Calculated properties

HSE06 gives K2GaBiO4 (P2/m) a D_calc of 5.880 g/cm³, an average nearest-neighbor distance of 2.268 Å, a unit-cell parameter a of 5.812 Å, a unit-cell parameter b of 3.345 Å, a lattice constant c of 6.410 Å and a β angle of the conventional unit cell of 107.5 degrees.
PBEsol gives Ti4TaV3Mn2 (Amm2, no. 38) a D_calc of 7.496 g/cm³, an average nearest-neighbor distance of 2.546 Å, a unit-cell parameter a of 4.284 Å, a unit-cell parameter b of 4.286 Å, a lattice constant c of 15.32 Å and an average distance between V and its 14 nearest neighbours of 2.824 Å.
r2SCAN predicts that B4AsP3 (P6_3mc, no. 186) has a D_calc of 3.615 g/cm³, an average nearest-neighbor distance of 1.971 Å, a unit-cell parameter a of 6.463 Å, a lattice constant c of 5.361 Å, an average distance between P and its 4 nearest neighbours of 1.969 Å and an average distance between As and its 4 nearest neighbours of 2.054 Å.
PBEsol predicts that AgInSb (Ima2, no. 46) has a D_calc of 8.373 g/cm³, an average nearest-neighbor distance of 2.941 Å and an average distance between In and its 15 nearest neighbours of 3.390 Å.